## CoCl<sub>2</sub>* + H* → CoCl* + HCl* step on the (110) surface of CoAl with mixed Al/Co termination
RPBE//rev-vdW-DF2 results
remark: this method puts whole depositions too far uphill; the program warned about an electronic state
Δ<sub>r</sub>E for separately adsorbed species: 0.82 eV

## a free-standing (011) film of 8 cation layers cut from polar orthorhombic (Pca21) ZrO2, polar axis c, with 1 × (Cl⁻ added on the positive face and H⁺ added on the negative face) per 38 Å² cell
r²SCAN+rVV10 results
remark: not checked against measurements
mean bond length of Cl bound to 1 cation (at the polarization's positive face): 2.38 Å
mean Bader charge of Cl bound to 1 cation (at the polarization's positive face): -0.64 e
mean bond length of oxygen with 2 cation neighbours on the positively polarised face: 1.98 Å
average Bader charge on O atoms bonded to 2 cations at the positively polarized surface: -1.25 e
mean bond length of oxygen with 3 cation neighbours on the positively polarised face: 2.11 Å
average Bader charge on O atoms bonded to 3 cations at the positively polarized surface: -1.29 e

## CsCl-type rhodium aluminide
r2SCAN results
a-axis lattice constant: 2.9785 Å
experiment: a = 2.99 Å (CsCl type)

## amorphous InGaZnO4 (cooled at 3 K/ps), O atom (bonded to 2 In and 1 Ga; 2.77 Å from the defect) at an O vacancy holding one H (charge +1; as H on metal; the missing O was bonded to 1 Ga and 2 Zn; nearest metals Ga at 1.5 Å, Zn at 2.0 Å, Zn at 2.6 Å, Ga at 2.9 Å and Ga at 2.9 Å)
r2SCAN results
remark: not checked against measurements; a learned potential made the glass; includes a lasting rearrangement of the glass; without the cell's charged background, about 0.2 eV higher per unit of positive charge; with the core hole its sign may differ
initial-state O 1s core-level binding energy shift relative to the O average in the defect-free film: -0.02 eV
O 1s BE shift (initial state only, same atom, defective minus pristine): -0.01 eV

## freestanding Hf<sub>0.5</sub>Zr<sub>0.5</sub>O<sub>2</sub> membrane with (111) faces and 5 cation layers, derived from the monoclinic P21/c polymorph, Hf and Zr in alternate planes, with 3 HCl taken up on each face per 49 Å² cell
r²SCAN+rVV10 results
remark: not checked against measurements; sensitive to the arrangement of H
mean bond length of Cl bound to 1 cation (at the face with the lower vacuum level): 2.52 Å
mean Bader charge of Cl bound to 1 cation (at the face with the lower vacuum level): -0.69 e
mean bond length of chlorine with 2 cation neighbours on the face of lower vacuum level E<sub>vac</sub>: 2.70 Å
Bader charge averaged over Cl sites bound to 2 cations on the face of lower vacuum level: -0.69 e
mean bond length of oxygen with 3 cation neighbours on the face of lower vacuum level E<sub>vac</sub>: 2.10 Å
Bader charge averaged over O sites bound to 3 cations on the face of lower vacuum level: -1.29 e

## monoclinic hafnium oxide, Nb on the Hf site (Nb<sub>Hf</sub>), charge -1, spin 1, about C1 symmetry, nucleus: Hf with 7 O at 2.05 to 2.26 Å, 3.39 Å from the atom with the most spin
r²SCAN on HSE06 geometries results
spin density integrated over the atom's Voronoi cell: 0.013 electrons

## TiF<sub>4</sub>* on Si-terminated C54-TiSi<sub>2</sub>(111)
rev-vdW-DF2 results
d(Ti–F) in the adsorbate: 1.76 Å

## wurtzite aluminum nitride (P6<sub>3</sub>mc), C on the N site (C<sub>N</sub>), net spin 1 μB at charge 0 and 0 μB at charge -1
HSE06 results
remark: this level is far from its measurements; such barriers missed their lab check, and real ones can be far lower
Marcus hole-capture barrier, q = -1: 0.25 eV

## reaction of [Ag(H<sub>2</sub>O)<sub>5</sub>]⁺ with C<sub>2</sub>H<sub>3</sub>O<sub>2</sub>⁻ in water yielding dissolved [Ag(C<sub>2</sub>H<sub>3</sub>O<sub>2</sub>)(H<sub>2</sub>O)<sub>2</sub>] plus 3 H<sub>2</sub>O, ligand, in any protonation state: acetate
DLPNO-CCSD(T)/CBS//B3LYP-D4 plus ωB97M-V/SMD solvation with no outer waters results
remark: the same calculation in ωB97M-V/SMD missed its lab check; the method's mean absolute error on like measurements is 9.5 log units; a structure keeps a stray imaginary mode
log K for binding at 25 °C: 7.5

## 4H-silicon carbide, B–O defect pair (B<sub>C</sub>–O<sub>C</sub>), in its lowest form at each charge
DD-r²SCAN results
remark: not checked against measurements
Ω<sub>rel</sub> at q = 0: 6.4 Å³
rate of change of formation energy with (001) in-plane biaxial tensile strain at charge 0: -236 meV/%
strain derivative of the defect formation energy for uniaxial stress along [100] (tensile strain positive), charge state 0, minimum over defect orientations: -138 meV/%
dE_f/dε for uniaxial stress ∥ [100] (ε > 0 in tension, q = 0, max. over orientations): -7 meV/%

## appearance of Cl⁺ from gaseous CClI<sub>2</sub> under electron impact (co-products: CI<sub>2</sub> + 2 e⁻)
CCSD(T)//ωB97X-D3(BJ) results
remark: not checked against measurements
0 K thermochemical threshold energy: 15.88 eV

## V<sub>3</sub>CAs (Cmcm), r2SCAN structure, axes a < c < b
r²SCAN with spin–orbit coupling + Boltzmann transport with a constant mean free path results
remark: not checked against measurements
orbital contribution to the transverse MR ratio (3-axis avg., B·λ = 100 T·nm): 3.1 %
orbital contribution to the transverse MR ratio (3-axis avg., B·λ = 1000 T·nm): 58 %
orbital contribution to the longitudinal magnetoresistance at Bλ = 100 T nm, averaged over x, y and z: 0.96 %
orbital contribution to the longitudinal magnetoresistance at Bλ = 1000 T nm, averaged over x, y and z: 15 %